DFT results

r2SCAN on r2SCAN+rVV10 geometries predicts that a C atom (bonded to O and Co; one of 2 alike) of intact adsorbed dicobalt hexacarbonyl tert-butylacetylene on bare cubic TaN(100), distorted (coverage 0.65 per nm²) (remark: the thin slab distorts; the surface is metastable, as it has a lower form; a lower magnetic state wasn't used; partly dissociated, with a bond stretched by over 18%) has a ground-state QTAIM charge of C of 0.97 e, a Q_Bader of C (final state, incl. core-hole charge) of 0.32 e and an adsorbate's uptake of Bader electrons in response to core ionisation (overstates the charge transfer) of 0.84.
r2SCAN on r2SCAN+rVV10 geometries predicts that a C atom (bonded to 3 H and N; one of 2 alike) of intact adsorbed SiMe3(NMe2) on bare Si(111), with adatoms and rest atoms (2×2) (coverage 0.65 per nm²) (remark: the real surface's full reconstruction is left out) has a ground-state QTAIM charge of C of 0.27 e, a Q_Bader of C (final state, incl. core-hole charge) of -0.83 e and an adsorbate's uptake of Bader electrons in response to core ionisation (overstates the charge transfer) of 0.18.
r2SCAN on r2SCAN+rVV10 geometries gives a C atom (bonded to 3 H and N; one of 4 alike) of intact adsorbed SiH2(NMe2)2 on clean Mo(110) (coverage 0.89 per nm²) a ground-state QTAIM charge of C of 0.42 e, a Q_Bader of C (final state, incl. core-hole charge) of -0.74 e, an adsorbate's uptake of Bader electrons in response to core ionisation (overstates the charge transfer) of 0.52 and a range of initial-state C 1s core-level shifts among like atoms (max − min) of 0.26 eV.
r2SCAN on r2SCAN+rVV10 geometries gives a C atom (bonded to O and 2 C, and to O of the surface) of intact adsorbed hexafluoroacetylacetone (enol) on HfO2(-111) (monoclinic, hydroxylated, 2.3 terminal OH + 2.3 bridging OH + 2.3 H2O per nm²) (coverage 0.76 per nm²) (remark: at best metastable, as a reacted form is lower; a bond of the surface opens) a ground-state QTAIM charge of C of 1.17 e, a Q_Bader of C (final state, incl. core-hole charge) of 0.03 e and an adsorbate's uptake of Bader electrons in response to core ionisation (overstates the charge transfer) of 0.65.
r2SCAN on r2SCAN+rVV10 geometries predicts that a C atom (bonded to 3 H and C; one of 4 alike) of intact adsorbed Hf(NEtMe)4 on amorphous SiO2 with 4.1 F per nm² (coverage 0.69 per nm²) (remark: one small patch, and a learned potential made the glass; the surface is metastable, as it has a lower form) has a ground-state QTAIM charge of C of -0.03 e, a Q_Bader of C (final state, incl. core-hole charge) of -1.07 e, an adsorbate's uptake of Bader electrons in response to core ionisation (overstates the charge transfer) of 0.07 and a range of initial-state C 1s core-level shifts among like atoms (max − min) of 0.47 eV.
r2SCAN on r2SCAN+rVV10 geometries predicts that a C atom (in a molecule with no bond to the surface; bonded to O and 3 C; C-O 1.43 Å, C-C 1.52 to 1.53 Å; one of 3 alike) of intact adsorbed Hf(OtBu)4 on β-Si3N4(0001) surface with 6.0 NH2 and 6.0 NH groups per nm² (coverage 0.67 per nm²) has a ground-state QTAIM charge of C of 0.58 e, a Q_Bader of C (final state, incl. core-hole charge) of -0.52 e and an adsorbate's uptake of Bader electrons in response to core ionisation (overstates the charge transfer) of 0.05.
r2SCAN on r2SCAN+rVV10 geometries predicts that a C atom (bonded to H and 2 C, and to Rh of the surface; one of 6 alike) of intact adsorbed CoCp2 on clean Rh(111) (coverage 1.01 per nm²) (remark: partly dissociated, with a bond stretched by over 18%; includes a rearrangement of the slab) has a ground-state QTAIM charge of C of -0.10 e, a Q_Bader of C (final state, incl. core-hole charge) of -1.17 e, an adsorbate's uptake of Bader electrons in response to core ionisation (overstates the charge transfer) of 0.89 and a range of initial-state C 1s core-level shifts among like atoms (max − min) of 0.45 eV.
r2SCAN on r2SCAN+rVV10 geometries predicts that a C atom (bonded to 3 H and C; one of 4 alike) of intact adsorbed SiH3(NiPr2) on bare W(110) (coverage 0.88 per nm²) (remark: partly dissociated, with a bond stretched by over 18%; at best metastable, as a reacted form is lower) has a ground-state QTAIM charge of C of 0.06 e and a range of initial-state C 1s core-level shifts among like atoms (max − min) of 0.13 eV.
r2SCAN on r2SCAN+rVV10 geometries predicts that a C atom (bonded to 3 H and N) of intact adsorbed HNEtMe on bare alpha-Al2O3 (0001) (coverage 0.73 per nm²) has a ground-state QTAIM charge of C of 0.24 e, a Q_Bader of C (final state, incl. core-hole charge) of -0.80 e and an adsorbate's uptake of Bader electrons in response to core ionisation (overstates the charge transfer) of 0.08.
r2SCAN on r2SCAN+rVV10 geometries gives a C atom (bonded to 3 H and C; one of 2 alike) of intact adsorbed Ru(EtCp)2 on clean Ge(100)-p(2×2) with buckled dimers (coverage 0.78 per nm²) (remark: partly dissociated, with a bond stretched by over 18%) a ground-state QTAIM charge of C of -0.04 e, a Q_Bader of C (final state, incl. core-hole charge) of -1.13 e, an adsorbate's uptake of Bader electrons in response to core ionisation (overstates the charge transfer) of 0.24 and a range of initial-state C 1s core-level shifts among like atoms (max − min) of 0.13 eV.
r2SCAN on r2SCAN+rVV10 geometries predicts that a C atom (in C2H6In; bonded to 3 H and In; one of 2 alike) of the adsorbed product of the step O-H* + InMe3 → O-InMe2* + CH4 on AlN(10-10), with one OH on each top Al and one H on each top N (coverage 1.08 per nm²) (remark: the surface is metastable, as it has a lower form; the product may have lower forms) has a ground-state QTAIM charge of C of -0.35 e, a Q_Bader of C (final state, incl. core-hole charge) of -1.20 e and an adsorbate's uptake of Bader electrons in response to core ionisation (overstates the charge transfer) of 0.13.
r2SCAN on r2SCAN+rVV10 geometries predicts that a C atom (bonded to 2 O and C) of intact adsorbed acetic acid on amorphous Ta2O5 with 4.7 OH per nm² (coverage 0.79 per nm²) (remark: one small patch, and a learned potential made the glass; the surface is metastable, as it has a lower form; at best metastable, as a reacted form is lower; less sure, as electrons probably drifted into a level that the hole pulls down) has a Q_Bader of C (final state, incl. core-hole charge) of 0.45 e and an adsorbate's uptake of Bader electrons in response to core ionisation (overstates the charge transfer) of 0.27.